At the HSE06 hybrid DFT level, interstitial Si near the interface of Si4O5N2 on Si(001) (1.6 Å into the Si from interface 1, bonded to 5 Si at charge +2, bonded to 4 Si at charge -1) (remark: one site in one model; the defect moves or rebonds away from this site; its depth differs with its charge; this method missed its lab check; includes rebonding) shows a vertical level above valence band of Si (charge +2 to +1) of 0.48 eV, a relaxation energy after the vertical transition (charge +2 to +1) of 0.43 eV and a mass-weighted displacement ΔQ between the charge states (+2/+1) of 4.7 amu^½ Å. According to HSE06 hybrid DFT, interstitial H near the interface of HfO2/SiO2 on Si(001) (0.5 Å into the amorphous SiO2 from interface 4, the lower (001) face of Si against SiO2, bonded to 1 O at charge +1, bonded to 1 Si at charge -1) (remark: one site in one model; one charge is only metastable; its rebonding leaves an atom further out short of a bond; its depth differs with its charge; this method missed its lab check; includes rebonding) has a vertical level above valence band of Si (charge 0 to -1) of 1.06 eV, a relaxation energy after the vertical transition (charge 0 to -1) of 1.30 eV and a mass-weighted displacement ΔQ between the charge states (0/-1) of 12.2 amu^½ Å. According to HSE06 hybrid DFT, a Si vacancy near the interface of Hf0.5Zr0.5O2/SiO2 on Si(001) (1.7 Å into the Si from interface 1, the upper (001) face of Si against SiO2, at a site bonded to 4 Si) (remark: one site in one model; one charge is only metastable; a nearby site is lower; a lower state of another sort isn't counted; the defect moves or rebonds away from this site; includes a wider rearrangement of the stack; this method missed its lab check) has a vertical level above valence band of Si (charge +2 to +1) of 0.18 eV, a relaxation energy after the vertical transition (charge +2 to +1) of 0.21 eV and a mass-weighted displacement ΔQ between the charge states (+2/+1) of 2.4 amu^½ Å.